Calculated properties

Q: What does rev-vdW-DF2 give for S vacancy filled by CH2 in a freestanding 2H-WS2 monolayer (remark: a lower bound, as the guest's own compounds aren't counted; not checked against measurements)?
A: The E_form (neutral), W-rich, C from graphite and H from H2(g) is 0.86 eV and the E_form (neutral), S-rich, C from graphite and H from H2(g) is 2.10 eV.

Q: What does DFT-r2SCAN give for an In atom (bonded to 5 O; 2.62 Å from the defect) at an O vacancy holding two H (charge +2; as one H on metal and a hydroxyl; the missing O was bonded to 1 In, 1 Ga and 2 Zn; nearest metals Zn at 1.8 Å, Zn at 2.0 Å, Ga at 2.2 Å, In at 2.9 Å and Zn at 3.3 Å) in amorphous In-Ga-Zn oxide (In:Ga:Zn = 2:1:2) (remark: not checked against measurements; a learned potential made the glass; without the cell's charged background, about 0.2 eV higher per unit of positive charge; with the core hole its sign may differ)?
A: The In 1s binding energy shift in the initial-state approximation, relative to the In mean in the pristine film is 0.74 eV and the In 1s binding energy shift without final-state effects, relative to the same atom in the absence of the defect is 0.53 eV.

Q: What does rev-vdW-DF2 give for Ni/Si-terminated NiSi(111) with one Si atom in the outermost plane replaced by Ge (crystal axes b, a, c in order of increasing length) (remark: this method missed its lab check on pure metals)?
A: The E_sub (Ge replacing Si, solid Ge and Si as references) is -0.16 eV and the ΔE_seg (this site minus the equivalent site at 4.9 Å depth) is -0.62 eV.

Task: estimate the ωB97M-V//r2SCAN+rVV10 result for the reaction Ru(tmm)(CO)3 → Ru(tmm)(CO)2* + CO (Ru(tmm)(CO)3 = tricarbonyl(trimethylenemethane)ruthenium) at a full inhibitor layer of benzotriazole (bound by benzotriazole + OH* → C6H4N3* + H2O; 2.1 per nm²) on amorphous SiO2 film surface with an areal OH density of 4.1/nm² (1.45 nm² supercell) (remark: not checked against measurements; one patch of a glass that a learned potential made; the slab has a lower form).
Answer: ΔEr for forming the adsorbed products from the non-interacting reactants 0.70 eV and overall reaction energy, separated reactants to separated products 0.94 eV